{"compound": "ordered Ga0.25Al0.75Sb", "space_group": "Pmm2", "system": "under 2 GPa", "method": "DFT-LDA", "remark": "doubtful", "near-Fermi-level density of states (DOS, window half-width ≈ 0.2 eV) [states/eV per atom]": 0.548}
{"compound": "ordered Si0.5Ge0.3Sn0.2", "space_group": "R3m", "system": "+1.5% biaxial (0001) strain at constant perpendicular cell length", "method": "GGA-PBE", "near-Fermi-level density of states (DOS, window half-width ≈ 0.2 eV) [states/eV per atom]": 0.048, "E_strained − E_unstrained [meV atom⁻¹]": 4.955, "mean in-plane normal stress in the tension-positive convention [GPa]": 2.218}
{"compound": "ZnB4Pb", "space_group": "Pmmm", "method": "GGA-PBEsol", "near-Fermi-level density of states (DOS, window half-width ≈ 0.2 eV) [states/eV per atom]": 0.253}
{"compound": "ordered Hf0.5Ti0.5Ge", "space_group": "Amm2", "method": "PBEsol+SOC", "near-Fermi-level density of states (DOS, window half-width ≈ 0.2 eV) [states/eV per atom]": 0.451, "average v_F [10⁵ m/s]": 3.907}